Simulation summary

compound & case & method & remark & result \\
\hline
Cu(hfac)(vtms) adsorbed on Cu(111) & hfac: hexafluoroacetylacetonate, vtms: vinyltrimethylsilane, SiC5H12 & r²SCAN+rVV10//rev-vdW-DF2 & the same calculation in rev-vdW-DF2 missed its lab check & energy of adsorption (negative = exothermic) -1.69 eV; formation energy (against Cu(s), CH4(g), SiH4(g), H2O(g), HF(g) and H2(g)) 12.34 eV \\
NH₃ on Mo(110) in the presence of preadsorbed Cp (1.7 × 10¹⁴ cm⁻²) & supercell area of 1.75 nm² & RPBE//rev-vdW-DF2 & the same calculation in rev-vdW-DF2 missed its lab check on clean surfaces & energy of adsorption (negative = exothermic) -0.36 eV \\
adsorbed Si₅H₁₂ on hydroxylated alpha-Al₂O₃(0001), 15.3 bridging OH/nm² & molecular adsorption, coverage 0.73 nm⁻² & ωB97M-V//r²SCAN+rVV10 & not checked against measurements & adsorption energy, defined as E(adsorbate/surface) − E(surface) − E(free adsorbate) -0.60 eV \\
(allyl)(cyclopentadienyl)palladium adsorbed on α-cristobalite SiO2(101) with 4.9 single silanols per nm² & molecular adsorption, coverage 0.61 nm⁻² & RPBE-D3//r²SCAN+rVV10 & the same calculation in r2SCAN+rVV10 missed its lab check & adsorption energy, defined as E(adsorbate/surface) − E(surface) − E(free adsorbate) -0.73 eV \\
Ru(C6H6)(tmm) adsorbed on Ru(0001) precovered with 12.6 O per nm² & 1.59 nm² cell, tmm: trimethylenemethane & r²SCAN+rVV10//rev-vdW-DF2 & the same calculation in rev-vdW-DF2 missed its lab check on clean surfaces; includes a transfer of charge that depends on the cell, and is probably overstated & energy of adsorption (negative = exothermic) -1.24 eV \\
atomic N adsorbed on aminated monoclinic HfO2(001), with 3.8 bridging NH2 and 3.8 bridging OH per nm² & θ = 0.95 nm⁻² & HSE06-D3//r²SCAN+rVV10 & not checked against measurements; the surface is metastable, as it has a lower form; at best metastable, as a reacted form is lower in r2SCAN+rVV10; a bond of the surface opens & adsorption energy, defined as E(adsorbate/surface) − E(surface) − E(free adsorbate) -1.64 eV; adsorption energy per half N₂ molecule consumed, free N₂ as reference 3.26 eV \\
Hf(NEt2)4 adsorbed on bare β-Mo2N(001) & coverage 0.69 per nm², intact & rev-vdW-DF2 & the same calculation in r2SCAN+rVV10 missed its lab check; the surface is metastable, as it has a lower form & adsorption energy, defined as E(adsorbate/surface) − E(surface) − E(free adsorbate) -2.59 eV \\
Ru(EtCp)2 adsorbed on β-Si3N4(0001) with 6.0 OH and 6.0 NH per nm² & molecular adsorption, coverage 0.67 nm⁻² & rev-vdW-DF2//r²SCAN+rVV10 & not checked against measurements; the surface is metastable, as it has a lower form & adsorption energy, defined as E(adsorbate/surface) − E(surface) − E(free adsorbate) -0.73 eV \\